Calculations on BaCa4Pd5 in P4/mmm with DFT (r2SCAN) yield a density of states N(E) averaged over approximately E_F ± 0.4 eV of 0.331 states/eV per atom.
Calculations on N substituting for S in ZrSn2SSe5 in Cm (16.7% N) with rVV10 yield a density of states N(E) averaged over approximately E_F ± 0.4 eV of 0.374 states/eV per atom.